formula & case & method & remark & result \\
\hline
InGaZnO4 in the amorphous state & O atom (bonded to 2 In and 2 Zn; 2.82 Å from the defect) at an O vacancy (charge 0; the missing O was bonded to 1 In, 1 Ga and 2 Zn; nearest metals In at 1.7 Å, Zn at 1.9 Å, Zn at 2.1 Å, Ga at 2.6 Å and In at 3.3 Å) & LAK on r2SCAN geometries & such values missed their lab check; a learned potential made the glass & ¹⁷O quadrupole coupling C_Q (eQV_zz/h) 3.57 MHz \\
amorphous In-Ga-Zn oxide (In:Ga:Zn = 1:1:2) & O atom (bonded to 1 In and 2 Ga; 2.78 Å from the defect) at an O vacancy holding one H (charge -1; as H on metal; the missing O was bonded to 1 Ga and 2 Zn; nearest metals Ga at 1.8 Å, Zn at 2.0 Å, Zn at 2.6 Å, Zn at 3.2 Å and Zn at 3.7 Å) & LAK on r2SCAN geometries & such values missed their lab check; a learned potential made the glass; it may ionize in a larger cell; metals trap two of the electrons, and in HSE06 such forms are almost never as stable as charge +1; includes a lasting rearrangement of the glass & ¹⁷O quadrupole coupling C_Q (eQV_zz/h) 5.51 MHz \\
amorphous Ga-Zn oxide (Ga:Zn = 1:5) & O atom (bonded to 1 Ga and 3 Zn at 1.90 to 2.16 Å), defect-free, quenched sample 2 & HSE06 on r2SCAN geometries & such values missed their lab check; a learned potential made the glass & ¹⁷O quadrupole coupling C_Q (eQV_zz/h) -3.04 MHz \\
amorphous In-Ga-Zn oxide (In:Ga:Zn = 4:1:1) & O atom (bonded to 4 In; 2.96 Å from the defect) at an O vacancy holding one H (charge +1; as H on metal; the missing O was bonded to 3 In and 1 Zn; nearest metals Zn at 1.9 Å, In at 2.1 Å, In at 2.2 Å, In at 2.4 Å and In at 3.6 Å) & r2SCAN & such values missed their lab check; a learned potential made the glass & ¹⁷O quadrupole coupling C_Q (eQV_zz/h) 1.88 MHz; asymmetry parameter of the nuclear quadrupole interaction 0.41 \\
amorphous In-Ga-Zn oxide (In:Ga:Zn = 2:1:1) & O atom (bonded to 1 In, 1 Ga and 1 Zn; 1.66 Å from the defect) at interstitial H (charge -1; as a hydroxyl; nearest metals In at 2.6 Å, In at 2.6 Å, Ga at 2.6 Å, In at 3.0 Å and In at 3.1 Å) & LAK on r2SCAN geometries & such values missed their lab check; a learned potential made the glass; it may ionize in a larger cell; metals trap two of the electrons, and in HSE06 such forms are almost never as stable as charge +1; includes a lasting rearrangement of the glass & ¹⁷O quadrupole coupling C_Q (eQV_zz/h) 1.41 MHz \\
amorphous mixed oxide of indium, gallium and zinc in the atomic proportions 5:1:6 & O atom (bonded to 2 In and 1 Zn at 1.95 to 2.07 Å), defect-free, melt-quenched sample 1 & r2SCAN with semicore states & such values missed their lab check; a learned potential made the glass & ¹⁷O quadrupole coupling C_Q (eQV_zz/h) 3.85 MHz \\
amorphous mixed oxide of indium, gallium and zinc in the atomic proportions 1:2:1 & O atom (neighbours Ga at 1.81 Å (which has 4 O), Ga at 1.89 Å (5 O), Zn at 2.07 Å (5 O), Zn at 2.43 Å (5 O); 2.55 Å from the defect) at an O vacancy holding one H (charge -1; as H on metal; the missing O was bonded to 1 In, 2 Ga and 1 Zn; nearest metals Ga at 1.6 Å, In at 1.8 Å, Ga at 2.1 Å, Zn at 2.6 Å and Zn at 3.6 Å) & r2SCAN & such values missed their lab check; a learned potential made the glass; metals trap two of the electrons, and in HSE06 such forms are almost never as stable as charge +1 & ¹⁷O quadrupole coupling C_Q (eQV_zz/h) -4.70 MHz; asymmetry parameter of the nuclear quadrupole interaction 0.85 \\
a-GaZnO (Ga:Zn = 1:2) & O atom (bonded to 4 Zn; 3.12 Å from the defect) at an O vacancy (charge +2; the missing O was bonded to 1 Ga and 3 Zn; nearest metals Ga at 2.1 Å, Zn at 2.2 Å, Zn at 2.4 Å, Zn at 3.1 Å and Zn at 3.1 Å) & LAK on r2SCAN geometries & such values missed their lab check; a learned potential made the glass & ¹⁷O quadrupole coupling C_Q (eQV_zz/h) 3.12 MHz \\
amorphous In-Ga-Zn oxide (In:Ga:Zn = 2:1:2) & O atom (bonded to 2 In and 2 Zn; 2.93 Å from the defect) at interstitial H (charge +1; as a hydroxyl; nearest metals In at 2.5 Å, In at 2.7 Å, In at 2.8 Å, Zn at 2.8 Å and In at 2.9 Å) & r2SCAN & such values missed their lab check; a learned potential made the glass; includes a lasting rearrangement of the glass; the sign means little, as η is near 1 & ¹⁷O quadrupole coupling C_Q (eQV_zz/h) 3.18 MHz; asymmetry parameter of the nuclear quadrupole interaction 0.99 \\
a-InZnO (In:Zn = 1:1) & O atom (bonded to 1 In and 2 Zn at 1.92 to 2.05 Å), defect-free, melt-quenched sample 2 & LAK on r2SCAN geometries & such values missed their lab check; a learned potential made the glass & ¹⁷O quadrupole coupling C_Q (eQV_zz/h) 5.40 MHz \\
amorphous In-Ga oxide (In:Ga = 1:1) & O atom (bonded to 1 In and 2 Ga; 3.42 Å from the defect) at an O vacancy (charge 0; the missing O was bonded to 2 In and 1 Ga; nearest metals In at 1.8 Å, In at 2.3 Å, Ga at 3.0 Å, Ga at 3.1 Å and Ga at 3.3 Å) & r2SCAN & such values missed their lab check; a learned potential made the glass & ¹⁷O quadrupole coupling C_Q (eQV_zz/h) 4.50 MHz; asymmetry parameter of the nuclear quadrupole interaction 0.60 \\
In2O3 in the amorphous state & O atom (bonded to 4 In; 3.68 Å from the defect) at interstitial H (charge +1; as a hydroxyl; nearest metals In at 2.9 Å, In at 2.9 Å, In at 2.9 Å, In at 3.1 Å and In at 3.1 Å) & HSE06 on r2SCAN geometries & such values missed their lab check; a learned potential made the glass & ¹⁷O quadrupole coupling C_Q (eQV_zz/h) -3.02 MHz \\
Ga2O3 in the amorphous state & O atom (bonded to 3 Ga; to 4 Ga without the defect; 2.19 Å from the defect) at an O vacancy (charge +2; the missing O was bonded to 3 Ga; nearest metals Ga at 2.1 Å, Ga at 2.4 Å, Ga at 3.0 Å, Ga at 3.2 Å and Ga at 3.5 Å) & LAK on r2SCAN geometries & such values missed their lab check; a learned potential made the glass; the structure isn't a minimum in HSE06; includes a lasting rearrangement of the glass & ¹⁷O quadrupole coupling C_Q (eQV_zz/h) 6.61 MHz \\
amorphous In-Ga-Zn oxide (In:Ga:Zn = 4:2:3) & O atom (bonded to 2 In and 2 Zn; 3.23 Å from the defect) at interstitial H (charge +1; as a hydroxyl; nearest metals In at 2.6 Å, In at 2.7 Å, Zn at 2.9 Å, In at 3.2 Å and In at 3.3 Å) & LAK on r2SCAN geometries & such values missed their lab check; a learned potential made the glass & ¹⁷O quadrupole coupling C_Q (eQV_zz/h) -2.09 MHz \\
amorphous In-Ga-Zn oxide (In:Ga:Zn = 1:4:1) & O atom (bonded to 3 Ga at 1.86 to 2.02 Å), defect-free, quenched sample 1 & LAK on r2SCAN geometries & such values missed their lab check; a learned potential made the glass & ¹⁷O quadrupole coupling C_Q (eQV_zz/h) 4.38 MHz \\